DFT results

crystal; space group; functional; lowest optical phonon at the zone centre (negative if imaginary) [cm⁻¹]
Cs2CaMgAs2; P-4m2, tetragonal; HISS; 51.76